First-principles data

Compound & Space group & Case & Functional & Ionization energy [eV] \\
\hline
Na3PtO4 & P2/c & (010) surface & DFT-r2SCAN & 3.56 \\
tetragonal Ba2SrFe2TiO8 & P4/mmm & (101)-oriented surface & r2SCAN+U & 4.46 \\
orthorhombic LuAgSe2 & Pnma & (100)-oriented surface & DFT-r2SCAN & 6.10 \\
monoclinic Ga4SnSe7 & Pc & (010)-oriented surface & r2SCAN+rVV10 & 5.73 \\